{"compound": "ordered BPNBr2Cl3", "space_group": "Cmce", "method": "r²SCAN+rVV10", "electron effective mass [m0]": 4.90}
{"compound": "Cs2LuP2S7", "space_group": "C2", "method": "r²SCAN+rVV10", "electron effective mass [m0]": 1.10}